First-principles data

We ran DFT (r2SCAN) on LuCu<sub>4</sub>Al<sub>8</sub> [I4/mmm, tetragonal] (ε<sub>biax</sub> = +1% in the (001) plane, all other strains zero) and found that its density of states within about 0.4 eV of the Fermi level is 0.246 states/eV per atom, its energy relative to the unstrained cell is 2.288 meV/atom and its mean in-plane stress, positive in tension is 2.701 GPa. We ran DFT-PBEsol on Hf<sub>2</sub>PtNiSi<sub>2</sub> [P2<sub>1</sub>/m, monoclinic] (fixed Ti<sub>2</sub>PtNiSi<sub>2</sub> cell) and found that its density of states within about 0.4 eV of the Fermi level is 0.316 states/eV per atom. When LiAg<sub>3</sub>Ir<sub>2</sub>O<sub>6</sub> [C2/m, monoclinic] (-1% uniaxial deformation along [010]) is calculated with DFT (r2SCAN), the density of states within about 0.4 eV of the Fermi level is 0.387 states/eV per atom, the spin polarisation near the Fermi level is -67.47 % and the largest spin moment on one atom is 0.618 μB. When SnSi<sub>5</sub>C<sub>4</sub>Ge<sub>2</sub> [P3m1, trigonal] ((10-10)-plane biaxial strain: +3%) is calculated with PBE+D3(BJ), the density of states within about 0.4 eV of the Fermi level is 0.209 states/eV per atom.